{"formula": "CoLa2MgC", "sg": "P4/mmm", "case": "point defect C_i (q = 0), 30 atoms/cell", "xc": "SG4", "D(E) averaged from about 0.4 eV below to about 0.4 eV above EF [states/eV per atom]": 0.687}
{"formula": "Ga6Pt4La", "sg": "P-6m2", "xc": "DFT (r2SCAN)", "D(E) averaged from about 0.4 eV below to about 0.4 eV above EF [states/eV per atom]": 0.348}
{"formula": "Ti5C4O", "sg": "R-3m", "case": "point defect N_C (site 1 of 2), 1 of 16 replaced", "xc": "HISS", "D(E) averaged from about 0.4 eV below to about 0.4 eV above EF [states/eV per atom]": 0.281}
{"formula": "GdCa2O3", "sg": "C2/m", "xc": "DFT-PBEsol", "D(E) averaged from about 0.4 eV below to about 0.4 eV above EF [states/eV per atom]": 0.341, "largest local magnetic moment (spin contribution) [μ_B]": 6.844}
{"formula": "SnPd4Mn2Sb", "sg": "R-3m", "xc": "DFT-PBEsol", "D(E) averaged from about 0.4 eV below to about 0.4 eV above EF [states/eV per atom]": 0.483, "spin polarisation in the vicinity of the Fermi level [%]": -14.80, "largest local magnetic moment (spin contribution) [μ_B]": 3.972}
{"formula": "Ca5Zn2Sb", "sg": "Fmmm", "xc": "DFT (r2SCAN)", "D(E) averaged from about 0.4 eV below to about 0.4 eV above EF [states/eV per atom]": 0.824}
{"formula": "FeMg2O4", "sg": "Fddd", "xc": "AM05+U", "D(E) averaged from about 0.4 eV below to about 0.4 eV above EF [states/eV per atom]": 0.449, "spin polarisation in the vicinity of the Fermi level [%]": 97.12, "largest local magnetic moment (spin contribution) [μ_B]": 3.900}
{"formula": "BiLa2S", "sg": "R-3m", "case": "point defect Sr_La, 1 of 14 replaced", "xc": "r²SCAN+D3(BJ)-ATM+SOC", "D(E) averaged from about 0.4 eV below to about 0.4 eV above EF [states/eV per atom]": 0.439}
{"formula": "CoZrScGe2", "sg": "C2/m", "case": "point defect Ti_Sc, doped with 25% titanium", "xc": "r²SCAN+rVV10", "D(E) averaged from about 0.4 eV below to about 0.4 eV above EF [states/eV per atom]": 0.571}
{"formula": "GaIn6Mg5", "sg": "Immm", "xc": "DFT-PBEsol", "D(E) averaged from about 0.4 eV below to about 0.4 eV above EF [states/eV per atom]": 0.396}
{"formula": "Au4Ca3", "sg": "R-3", "xc": "r²SCAN+SOC", "D(E) averaged from about 0.4 eV below to about 0.4 eV above EF [states/eV per atom]": 0.417}
{"formula": "corundum-type dititanium trioxide", "sg": "R-3c", "xc": "GFN1-xTB (tight binding)", "D(E) averaged from about 0.4 eV below to about 0.4 eV above EF [states/eV per atom]": 1.629}
{"formula": "SnAgF6", "sg": "P-1", "case": "point defect V_Ag (q = 0), 32 atoms/cell", "xc": "DFT (r2SCAN)", "D(E) averaged from about 0.4 eV below to about 0.4 eV above EF [states/eV per atom]": 0.348}
{"formula": "ordered PdIn0.5Ga0.5", "sg": "P4/mmm", "case": "point defect Cd_In, 1 of 8 replaced", "xc": "DFT (r2SCAN)", "D(E) averaged from about 0.4 eV below to about 0.4 eV above EF [states/eV per atom]": 0.319}
{"formula": "L12 Ni3Sn", "sg": "Pm-3m", "case": "Pb substituting for Sn, 1 in 8", "xc": "DFT (r2SCAN)", "D(E) averaged from about 0.4 eV below to about 0.4 eV above EF [states/eV per atom]": 0.788}
{"formula": "Hf2Ge", "sg": "I4/mcm", "case": "vanadium atom occupying a Ge lattice site, 1 of 8 replaced", "xc": "hybrid DFT (HSE06)", "D(E) averaged from about 0.4 eV below to about 0.4 eV above EF [states/eV per atom]": 0.546}
{"formula": "AuBaGe", "sg": "P213", "case": "point defect Sb_Ge, 1 of 8 replaced", "xc": "DFT (r2SCAN)", "D(E) averaged from about 0.4 eV below to about 0.4 eV above EF [states/eV per atom]": 0.445}
{"formula": "CoRhMo2", "sg": "Pmmm", "xc": "DFT (LDA)", "D(E) averaged from about 0.4 eV below to about 0.4 eV above EF [states/eV per atom]": 0.779}
{"formula": "AgY5", "sg": "P4/mmm", "case": "point defect Sc_Y (site 1 of 3), 1 of 20 replaced", "xc": "hybrid DFT (HSE06)", "D(E) averaged from about 0.4 eV below to about 0.4 eV above EF [states/eV per atom]": 1.217}
{"formula": "AlNi5", "sg": "P-62m", "case": "point defect Hg_Al, 1 of 6 replaced", "xc": "WC", "D(E) averaged from about 0.4 eV below to about 0.4 eV above EF [states/eV per atom]": 1.484, "spin polarisation in the vicinity of the Fermi level [%]": -22.48, "total spin magnetic moment of the cell [μ_B]": 5.994, "largest local magnetic moment (spin contribution) [μ_B]": 0.232}
{"formula": "ordered Hf0.5Zr0.5As0.5P0.5", "sg": "P-6m2", "case": "point defect S_P, 1 of 8 replaced", "xc": "SG4", "D(E) averaged from about 0.4 eV below to about 0.4 eV above EF [states/eV per atom]": 0.280}
{"formula": "BiLa2O2", "sg": "I4/mmm", "xc": "r²SCAN+SOC", "D(E) averaged from about 0.4 eV below to about 0.4 eV above EF [states/eV per atom]": 0.176}
{"formula": "CuCsF3", "sg": "I4/mcm", "case": "point defect V_F (q = 0) (6-fold site), 30 atoms/cell", "xc": "r²SCAN+SOC", "D(E) averaged from about 0.4 eV below to about 0.4 eV above EF [states/eV per atom]": 0.250}
{"formula": "Ti4MoCo3", "sg": "P4/mmm", "case": "Hf substituting for Ti (next to 4 Co, 4 Mo and 6 Ti), 1 in 16", "xc": "rMS-RPBEl", "D(E) averaged from about 0.4 eV below to about 0.4 eV above EF [states/eV per atom]": 0.976}